| compound | system | method | proportion of Ru 4d character in the extra electron's orbital in the optimised anion structure [%] | proportion of C 2p character in the extra electron's orbital in the optimised anion structure [%] | proportion of C 2s character in the extra electron's orbital in the optimised anion structure [%] | proportion of O 2p character in the extra electron's orbital in the optimised anion structure [%] | fraction of the excess-electron orbital not spanned by the occupied free-atom shells at the anion equilibrium geometry [%] | r$_{rms}$ (added-electron orbital, anion at its optimized geometry) [Å] |
|---|---|---|---|---|---|---|---|---|
| gaseous RuH(iPr-amd)(CO)2 | name: dicarbonyl(N,N'-diisopropylacetamidinato)hydridoruthenium | ωB97M-V//ωB97X-D3(BJ) | 40 | 22 | 14 | 8 | 11 | 1.9 |